{"compound": "the gas-phase dissociative ionization e⁻ + IrMeCl3 → IrMeCl2 + Cl⁺ + 2 e⁻", "method": "B2GP-PLYP-D3(BJ)//ωB97X-D3(BJ)", "remark": "not checked against measurements", "thermodynamic threshold energy at 0 K [eV]": 15.34}
{"compound": "O-loss channel forming AsO(OH)⁻ in DEA to gaseous AsO₂(OH)", "method": "B2GP-PLYP-D3(BJ)//ωB97X-D3(BJ)", "remark": "not checked against measurements", "thermodynamic threshold energy at 0 K [eV]": 1.94}
{"compound": "gas-phase dissociative ionization e⁻ + i-C3F7OCH3 → CH3OCFCF3 + CF3⁺ + 2 e⁻", "system": "parent molecule: heptafluoroisopropyl methyl ether", "method": "PBE0-D3(BJ)//ωB97X-D3(BJ)", "thermodynamic threshold energy at 0 K [eV]": 12.56}
{"compound": "O₂CH⁻ formation from gaseous Ni(O₂CH)₂ by electron-induced ion-pair dissociation, leaving Ni(O₂CH)⁺", "method": "PBE0-D3(BJ)//ωB97X-D3(BJ)", "remark": "not checked against measurements; a ground state's spin is unsure", "thermodynamic threshold energy at 0 K [eV]": 8.98}